{"formula": "ordered Ba0.5Ca0.5H2", "sg": "P4/nmm", "xc": "r²SCAN", "E_form [eV per atom]": -0.6}
{"formula": "Ir2ZrAl", "sg": "P4/mmm", "xc": "r²SCAN", "E_form [eV per atom]": -0.9}
{"formula": "NaGaTe2", "sg": "Fdd2", "case": "no spin", "xc": "r²SCAN+rVV10", "E_form [eV per atom]": -0.7}
{"formula": "BiInF8", "sg": "P21/c", "xc": "HSE06+D3", "E_form [eV per atom]": -2.1}
{"formula": "GaAl5Sb6", "sg": "P31m", "xc": "r²SCAN", "E_form [eV per atom]": -0.3}
{"formula": "MgGa2GeP4", "sg": "I-42m", "xc": "r²SCAN", "E_form [eV per atom]": -0.4}
{"formula": "In2TeO6", "sg": "P321", "xc": "r²SCAN+rVV10", "E_form [eV per atom]": -1.6}
{"formula": "PbCd2HfO6", "sg": "P21/c", "xc": "r²SCAN", "E_form [eV per atom]": -1.9}
{"formula": "CrRh2Se4", "sg": "C2/m", "xc": "r²SCAN", "E_form [eV per atom]": -0.6}
{"formula": "CuNi9O10", "sg": "P-1", "xc": "r²SCAN+U", "E_form [eV per atom]": -1.2}
{"formula": "KHg2AlO4", "sg": "P2/c", "xc": "r²SCAN", "E_form [eV per atom]": -1.5}
{"formula": "HfH2TeO6", "sg": "P1", "xc": "r²SCAN+D4", "E_form [eV per atom]": -1.9}